formula	space group	method	remark	electron band mass [m_e]
ClH₄IO₂V	Cm, No. 8	r2SCAN	not the ground state; doubtful	1.32
F₈MgSb₂	C2/m, No. 12	PBEsol+D3(BJ)	-	1.24